Calculated properties

r²SCAN+U on a learned potential's paths predicts that migration of the O vacancy in delafossite CoPtO$_{2}$ (path: the easiest that leads in all three directions) has an energy barrier for 3D migration of 6.35 eV.

RPA+ on HSE06's orbitals predicts that Pd$_{i}$ diffusion in diamond-cubic Si (net charge 0) has a 3D migration barrier of 0.14 eV.

HSE predicts that a (0001)-oriented surface of trigonal CaZn$_{2}$N$_{2}$ (space group P$\bar{3}$m1, #164) (terminated by Zn over N, from the bulk band edges) has an electron affinity of 2.30 eV.

r²SCAN gives the (001) surface of Ca2ScRh4As3 (space group P-4m2) (ending in half a plane of Rh over Ca and, on the other side, ending in half a plane of Rh over ScAs) an averaged surface energy E$_{surf}$ of 1.16 J/m^2 and a half the trace of the mean surface stress tensor (tensile positive) of 2.4 N/m.

r²SCAN gives a (111)-oriented surface of cubic Cr$_{2}$GeS$_{4}$ (space group Fd$\bar{3}$m, #227) (terminated by half a plane of Cr over Ge) an E$_{surf}$ of 0.41 J/m^2.

HSE gives the (1-10) surface plane of triclinic C₂₀H₂₆MnN₄O₁₂S₂ (space group P-1) (terminated by H (out of MnC₂H₄N₂O₄) over C (out of C₄O), HN (out of H₂N), C (out of CH₂), H (out of HO₂), C (out of CH) and CH, from the bulk band edges) an ionisation energy of 6.02 eV.

r²SCAN+rVV10 predicts that a chemically disordered alloy of Sn$_{0.952}$Cr$_{0.048}$Se$_{2}$ (space group P$\bar{3}$m1, #164) has a mean abs. μ$_{spin}$ in Cr spheres of 2.86 μB.

PBE0 predicts that the N$_{O}$ defect in beta-Ga$_{2}$O$_{3}$ has a metastable (4+/3+) transition level above the valence band of 1.46 eV and a metastable (3+/2+) triple donor level above the valence band of 1.25 eV.